First-principles data

Calculations on NH2/Rh(111) with 1.3 acac nm⁻² preadsorbed (1.57 nm² cell, acac: acetylacetonate) with rev-vdW-DF2 yield a shortest N-Rh distance (adsorbate N, surface Rh) of 2.06 Å and a longest intra-adsorbate N-H bond length of 1.03 Å.